Compound & Case & Functional & Remark & Result \\
\hline
amorphous In-Ga-Zn-O (In:Ga:Zn = 1:2:1) & Ga atom (bonded to 4 O; 3.46 Å from the defect) at interstitial H (charge -1; as H on metal; nearest metals Zn at 1.8 Å, In at 1.9 Å, Zn at 2.8 Å, Ga at 3.0 Å and Zn at 3.2 Å) & LAK on r2SCAN geometries & such values missed their lab check; a learned potential made the glass; usually not the lowest form at this charge; includes a lasting rearrangement of the glass; the sign means little, as η is near 1 & NQCC C_Q for Ga-71 21.1 MHz \\
the Σ75 (7-51)[11-2] symmetric tilt grain boundary in rock-salt TiC & - & r²SCAN & not checked against measurements & Griffith work of fracture to the crystal's plain, relaxed surfaces 5.13 J m⁻²; energy per unit area to cleave the defect-free crystal along the boundary planes 7.50 J m⁻² \\